* TaCp2 adsorbed on N-terminated ε-TaN(10-11): rev-vdW-DF2 net Bader charge on the adsorbate -0.17 e, work function change on adsorption (one adsorbate per 1.96 nm²) -0.52 eV, highest harmonic wavenumber of the adsorbate 3160 cm-1
* a-Ga-Zn-O (cation ratio Ga:Zn = 5:1), H atom (neighbours Ga at 1.53 Å (which has 4 O); nearest O at 2.48 and 2.79 Å) at an O vacancy holding two H (charge 0; as two H on metals; the missing O was bonded to 3 Ga; nearest metals Ga at 1.9 Å, Ga at 2.1 Å, Ga at 2.6 Å, Ga at 3.0 Å and Ga at 3.4 Å): r2SCAN (remark: such values missed their lab check, which had only other elements; a learned potential made the glass) quadrupole coupling C_Q of ²H 0.081 MHz, field-gradient asymmetry η 0.02
* As_2O≡Ga• centre near the interface of Al2O3 on Ga-terminated GaAs(001), 0.8 Å into the GaAs from interface 1, the upper cation-terminated (001) face of GaAs against Al2O3, total charge 0, reaction: among the atoms of Ga-H + HF, a step that breaks Ga-H, Al-O, Al-O, O-Al and F-H and forms Ga-O, O-Al, O-Al, Al-F, Al-F, Al-O, Al-O and H-H: r²SCAN+rVV10 (remark: one path at one site in one model; a more direct path may be much lower; not checked against measurements) energy of the transition state relative to the neutral passivated site alone and HF in the gas 0.63 eV
* rock-salt ZrN (Fm-3m), Cd on Zr's site: PBEsol (remark: not checked against measurements) change in formation energy at a hydrostatic volume change of -1.5% 62 meV, change in formation energy at a hydrostatic volume change of +1.5% -64 meV, change in formation energy at -2% biaxial strain in the (001) plane 105 meV, change in formation energy at +2% biaxial strain in the (001) plane -167 meV, change in formation energy at -1% strain under uniaxial stress along [100] 23 meV, change in formation energy at +1% strain under uniaxial stress along [100] -33 meV
* ordered In0.25Al0.75P (P-43m), Sb_In center, alloy with ordered site occupancies: r2SCAN Bader charge of the Sb atom (defect charge +2) 0.87 e, Bader charge of the Sb atom (defect charge +1) 0.78 e, Bader charge of the Sb atom (defect charge 0) 0.74 e, Bader charge of the Sb atom (defect charge -1) 0.43 e
* gas-phase protolysis Ru(Me-amd)2(CO)2 + HI → Ru(Me-amd)I(CO)2 + HMe-amd, HMe-amd: N,N'-dimethylacetamidine, Me-amd: N,N'-dimethylacetamidinate: ωB97X-V Ru-I distance (new bond in the first product) 2.64 Å, Ru-I Mayer bond order (new bond in the first product) 0.97, Hirshfeld charge on the Ru in the first product 0.40 e
* 4H-carborundum, Be_Si-Al_Si complex, 4H polytype, charge -1, spin 1, on the hexagonal site of Si and the hexagonal site of Si, about C1 symmetry, nucleus: Si with 4 C at 1.86 to 1.90 Å, 1.86 Å from the atom with the most spin: PBEsol on HSE06 geometries (remark: the ground state is unsure) net spin on the atom (in its Voronoi cell) 0.010 electrons
* adsorbed CO2 on Si/Ti-terminated Ti5Si3(0001): optB88-vdW//rev-vdW-DF2 (remark: the same calculation in rev-vdW-DF2 missed its lab check; the program warned about an electronic state) adsorption energy (negative if bound) -2.25 eV, formation energy (against H2O(g), CH4(g) and H2(g)) -0.38 eV
* Si0.5Ge0.5(100)-(2×1), with one H on each dimer atom, then modified (H replaced by Cl: 6.5 per nm²), recoil ejection of SiCl from the surface, kick along the outward normal to the group SiCl as a whole, which has 3 Si-Ge bonds to the surface and whose Si lies 2.03 Å below the highest atom, 1.22 nm² cell at 0 K, one trajectory after a recoil of 7.543 eV: r²SCAN molecular dynamics greatest force pulling the SiCl back 4.25 eV/Å, rise of the SiCl at the greatest force 1.07 Å, angle of its flight from the normal (as the SiCl comes clear) 20 degrees, kinetic energy of its lateral motion (as the SiCl comes clear) 0.09 eV, kinetic energy of its rotation and vibration (as the SiCl comes clear) 0.13 eV, kinetic energy of the slab (as the SiCl comes clear) 0.59 eV
* La/Mo co-substituted Pca2₁ Hf0.5Zr0.5O2 (La on 12.5% of cation sites, Mo on 6.25% of cation sites), fully relaxed, single Hf13Zr13La4Mo2O64 SQS: r2SCAN (remark: not checked against measurements) mean optical permittivity 4.96
* stibnite (diantimony trisulfide), Bi_S center, 4c Wyckoff site, 3 Sb neighbors, mean distance 2.75 Å: HSE06 (remark: spin-orbit coupling matters here, and is left out; a charge may not be stable; an unsure finite-size correction; not checked against measurements) transition level above valence band (+7/+5) 0.10 eV, transition level below conduction band (+7/+5) 1.74 eV
* monoclinic zirconium(IV) oxide, N_O-N_O complex, charge -1, spin 1/2, on the O site with 4 Zr at a mean 2.21 Å and the O site with 4 Zr at a mean 2.21 Å, about Ci symmetry, nucleus: Zr with 6 O at 2.05 to 2.30 Å and 1 N at 2.18 Å, 2.18 Å from the atom with the most spin, mean of 2 alike: r²SCAN on HSE06 geometries (remark: this charge is never the stable one; the isotropic part lacks core polarization; in a test radical the isotropic part was over 25% off the all-electron value) axial ⁹¹Zr hyperfine coupling b (A∥ = a + 2b) -2.69 MHz
* bare Co(0001) slab, Si atom (in SiH3; bonded to 3 H, and to 3 Co of the surface) of the adsorbed product of the step SiH3(NiPr2) → SiH3* + NiPr2*, adsorbate coverage of 1.19 per nm²: r²SCAN on r²SCAN+rVV10 geometries (remark: the product may have lower forms) Bader charge of Si (ground state) 1.62 e, Bader charge of Si (with the core hole, counting its charge) 0.47 e, adsorbate's gain of Bader electrons with the core hole (which overstates the charge transfer) 1.22
* Cu substituted at Co sites of the B20 CoSi(001)/WC-type TaN(0001) coincidence interface, Ta-terminated on the TaN side, one solute per 1.54 nm² of interface, lattice-matched at 8:21 surface cells with a 0° twist, mismatch strain of -0.5% and -1.5% taken up by TaN: PBEsol (remark: the same calculation in r2SCAN missed its lab check; an idealized interface, with no sites tried inside the TaN; the interface was relaxed in a higher electronic state; the conductor would break within itself first) Rice-Wang change in the work of separation per solute atom (negative if embrittling) (solute on the CoSi fracture surface) -0.54 eV
* Ag monomer at a close-packed step on Ta(110): RPBE energy at the step's foot relative to the terrace -0.129 eV
* amorphous InGaZnO4, Zn atom (bonded to 4 O; 3.33 Å from the defect) at an O vacancy with one H 4.2 Å away (charge -1; as H on metal; the missing O was bonded to 2 In, 1 Ga and 1 Zn; the metals nearest to the vacant site are In at 1.6 Å, In at 2.0 Å, Zn at 2.2 Å, Ga at 3.3 Å and Ga at 3.4 Å): r2SCAN (remark: not checked against measurements; a learned potential made the glass; metals trap two of the electrons, and in HSE06 such forms are almost never as stable as charge +1; without the cell's charged background, about 0.2 eV higher per unit of positive charge; with the core hole its sign may differ) initial-state Zn 1s binding-energy shift (relative to its element's mean in the defect-free film) 0.13 eV, initial-state Zn 1s binding-energy shift (relative to the same atom without the defect) 0.26 eV
* the aqueous cleavage of the Si-O bond of Si(OH)3-OC2H5 (a cluster model of deposited SiO2) by HF, 3 further explicit waters, etchant at 1 mol/L, associative path: ωB97M-V/C-PCM//B3LYP-D4 (remark: this method missed its lab check) Gibbs energy of the reactant complex relative to the separated reactants (25 °C) 17.1 kJ/mol, Gibbs energy of the first transition state relative to the separated reactants (Si-F forms, 25 °C) 71.4 kJ/mol, Gibbs energy of the first intermediate relative to the separated reactants (adduct, 25 °C) 55.8 kJ/mol, Gibbs energy of the second intermediate relative to the separated reactants (adduct, 25 °C) 17.6 kJ/mol, Gibbs energy of the third transition state relative to the separated reactants (Si-O breaks, 25 °C) 23.1 kJ/mol, Gibbs energy of the product complex relative to the separated reactants (25 °C) -5.5 kJ/mol
* ZrO2(-111) (monoclinic, fluorinated surface, 18.0 F/nm²), reaction Zr* + 4 F* + CH3COOH(g) → Zr vacancy + ZrF3(CH3COO)(g) + HF(g) at a top Zr atom (originally bonded to 6 F; already out on the surface, 6.4 Å from its lattice site), 1.33 nm² cell of a rebuilt version of the surface: rev-vdW-DF2//r²SCAN+rVV10 (remark: r2SCAN+rVV10 missed its lab check on which materials etch; the surface has many rebuilt forms, and lower ones may exist; the surface is metastable, as it has a lower form) overall reaction energy per atom removed 2.18 eV
* Ti segregated at the Σ9 (221)[1-10] symmetric tilt grain boundary in fcc Ir, solute coverage of one atom per 0.89 nm²: RPBE (remark: only its sign in r2SCAN was checked against measurements) Rice-Wang change in the work of separation per solute atom (negative if embrittling) (solute at its most stable site on either fracture surface) -0.31 eV
* adsorbed SiH2I2 on the silicon-terminated (10-12) surface of TaSi2 already bearing 7.9 CH3O per square nanometer, cell cross-section 1.53 nm^2: rev-vdW-DF2 (remark: this method missed its lab check on clean surfaces; the surface itself rearranges; the layer rearranges into a lower form than its reference; an adsorbed state may be short-lived; it may split as it lands; the layer has a lower arrangement that the search missed; the search may have missed a lower arrangement of the layer; may include a further rebuilding of the surface; it binds differently on the clean surface) change in adsorption energy from the clean surface (positive if weaker) 0.77 eV
* bare NiSi(010), in the setting Pnma, whose b is the shortest axis, C atom (bonded to H and 2 C, and to Ni of the surface) of intact adsorbed Ru(EtCp)2, coverage 0.44 per nm²: r²SCAN+rVV10 (remark: the thin slab distorts; the surface is metastable, as it has a lower form; partly dissociated, with a bond stretched by over 18%) bond length C-H 1.08 Å, shortest bond length C-C 1.40 Å, longest bond length C-C 1.43 Å, bond length C-Ni (to the surface) 2.38 Å, height above the adsorbate-free surface's top heavy atom 2.4 Å
* O-vacancy defect near the interface between Al2SiO5 and GaN(0001), 3.7 Å on the Al2SiO5 side of interface 2 (N-face GaN(000-1)/a-Al2SiO5), 1 Al + 1 Si coordinated site: HSE06 (remark: one site in one model; shallow levels aren't counted; includes a wider rearrangement of the stack; a lower structure may be missing) stable charge with the Fermi level at the VBM of GaN 2 e, stable charge with the Fermi level at the CBM of GaN 0.00 e
* ordered GeSe0.75S0.25 (P-1), Na_i center, alloy with ordered site occupancies: DD-RSH-CAM (remark: this charge state isn't settled) distance from the Na atom to its nearest neighbour, S (charge -1) 2.64 Å
* hydroxylated α-Al2O3(0001), with 5.1 terminal OH and 5.1 bridging OH per nm², Cl atom (bonded to Hf; accepting an H bond from O; one of 2 alike) of intact adsorbed HfCl4, coverage 0.73 per nm²: r²SCAN on r²SCAN+rVV10 geometries (remark: a bond of the surface opens) Bader charge of Cl (ground state) -0.67 e, Bader charge of Cl (with the core hole, counting its charge) 0.05 e, adsorbate's gain of Bader electrons with the core hole (which overstates the charge transfer) 0.13, range of the initial-state Cl 2p3/2 shifts over the like atoms (highest less lowest) 0.09 eV